DFT results

an O vacancy with added H near the interface of amorphous Hf0.5Zr0.5O2 on amorphous SiO2, 0.3 Å into the amorphous Hf0.5Zr0.5O2 from interface 1 by HSE06 (remark: one site in one model; the passivant doesn't stay bonded at the defect; includes a wider rearrangement of the stack; this method missed its lab check) → +3/+1 CTL referenced to the VBM of amorphous Hf0.5Zr0.5O2 2.58 eV